| formula | space group | functional | result |
|---|---|---|---|
| tantalum molybdenum tungsten nitride (Ta₂MoWN₄) | Amm2 | PET-OMat-S (machine-learned potential) | bulk modulus B0 350 GPa |
| Pd2AuZn3 | P4/mmm | PET-MAD-S 1.6 (machine-learned potential) | lowest zone-center optical phonon frequency (negative if imaginary) 57.36 cm^-1 |
| magnesium tantalum boride (MgTa₃B₈) | P6/mmm | PBEsol | elastic tensor component C33 399.4 GPa; elastic tensor component C44 167.1 GPa; νH 0.183; longitudinal wave speed cL in a polycrystal 7.218 km/s; polycrystalline shear wave velocity 4.495 km/s; Debye temperature from elastic constants 704.6 K |
| Po₃TeCl₄ | Cm | rev-vdW-DF2 | electron effective mass 0.25 m0 |